Simulation summary

crystal  space group  method  result
cubic Ga7Pd3  Im-3m  SevenNet-l3i5 (machine-learned potential)  E_form -0.45 eV/atom
GaAlAs2  P-4m2  LDA  me* 0.07 m₀
tetragonal AgCuMgSe4Si  I-4  SCAN0  theoretical smallest direct gap 2.711 eV; median of the energy distribution of optical transitions 7.268 eV
tetragonal S2Se3Sn5  I4/mmm  r2SCAN  average volume per atom 26.2 Å³ per atom